Computed values

According to r2SCAN meta-GGA, monoclinic ZnSnSbAs (Cc) has a bulk modulus of 54 GPa. According to HSE06 hybrid DFT, rhombohedral PbNd3O6 (R-3) has a density of 7.17 g/cm³ and an energy above competing phases of 40 meV/atom.